First-principles data

tetragonal HfNb2In (#123)
functional: OFR2
density of states within about 0.2 eV of the Fermi level: 0.942 states/eV per atom

TiNi5 (Cmmm), +0.75% biaxial strain in the (001) plane
functional: LDA
density of states within about 0.2 eV of the Fermi level: 1.043 states/eV per atom

cubic germanium selenide (#216), pressure: 2 GPa
functional: N12
density of states within about 0.2 eV of the Fermi level: 0.232 states/eV per atom
mean Fermi velocity: 4.035 10⁵ m/s

tetragonal NbCo3Ge2 (#123)
functional: WC
density of states within about 0.2 eV of the Fermi level: 0.701 states/eV per atom
spin polarisation near the Fermi level: 9.00 %
largest spin moment on one atom: 0.459 μB

orthorhombic PbSiGe2 (#25), -1.5% (001) biaxial strain
functional: HSE06
density of states within about 0.2 eV of the Fermi level: 0.030 states/eV per atom
energy relative to the unstrained cell: 4.125 meV/atom
mean in-plane stress, positive in tension: -1.718 GPa

tetragonal NiPtAl2 (#123), applied [100]–[001] shear of +4.5%
functional: LDA (VWN)
density of states within about 0.2 eV of the Fermi level: 0.413 states/eV per atom
mean Fermi velocity: 6.641 10⁵ m/s

palladosilicide (palladium silicide), +2% (10-10) biaxial strain
functional: r2SCAN+rVV10
density of states within about 0.2 eV of the Fermi level: 0.207 states/eV per atom
energy relative to the unstrained cell: 4.867 meV/atom
mean in-plane stress, positive in tension: 2.705 GPa

Sr2CdGeN (P21/m), -3% biaxial strain in the (001) plane
functional: r2SCAN+D3(BJ)
density of states within about 0.2 eV of the Fermi level: 0.405 states/eV per atom
mean in-plane stress, positive in tension: -3.426 GPa